First-principles data

| Formula | Symmetry | Case | Theory | Remark | Energy relative to the C2/m order with 52% unlike pairs [meV/atom] |
|---|---|---|---|---|---|
| Ti<sub>7</sub>C<sub>2</sub>N<sub>5</sub> | C2/m | C2/m order with 48% unlike pairs | GFN1-xTB (tight binding) | - | 1.954 |
| Hf2Ti5N7 | C2/m | C2/m order with 48% unlike pairs | LDA (VWN) | doubtful: it includes the strain energy of another functional's geometry | -1.274 |